Simulation summary

r²SCAN+rVV10 gives the (100) surface plane of cubic Ga4Sb3As in P-43m a γ_surf of 0.9 J m-2.
r2SCAN predicts that the (110) surface of Y3Pd2 in P4/mbm has a γ_surf of 1.2 J m-2.
r2SCAN gives tetragonal LiSr2BiSe in P4/nmm a mass per unit volume of 5.15 g/cm³, an energy relative to competing phases of 43 meV atom⁻¹ and a cohesion energy of 3.51 eV per atom.
r2SCAN gives the (001) surface plane of orthorhombic RbPt2Ge2 in Fmmm a work function Φ of 1.2 eV.
r2SCAN predicts that orthorhombic OsSbP in Pmn21 has a formation energy from the elements of -0.3 eV per atom.
r2SCAN predicts that the (11-26) surface of Ca21HgSn6Te28 in R-3 has a γ_surf of 0.4 J m-2.
r2SCAN gives orthorhombic K2CdH4 in Pnma a shear modulus of elasticity of 9 GPa and an elastic modulus (E) of 23 GPa.
HSE06 gives trigonal MgGaS2Cl in P-3m1 a calculated minimum direct band gap of 2.71 eV.
the study of doping limits (r²SCAN, against HSE06's band edges) gives Sn2GeO6 in P21/c an E_pin(p-type) − E_VBM of 0.92 eV and an n-type doping limit below the conduction band minimum of -1.90 eV.
r²SCAN+rVV10 gives the (112) surface of Pb3Hf5Si8O32 in P-4m2 (remark: perhaps lowered by a distortion) a γ_surf of 2.0 J m-2.
r2SCAN predicts that triclinic Gd12Al12O35 in P1 (remark: the magnetic order is undecided) has a net magnetization of 0.0 Bohr magnetons per atom.
r2SCAN gives the (01-12) surface plane of trigonal LiYMgN2 in P3m1 a γ_surf of 1.3 J m-2.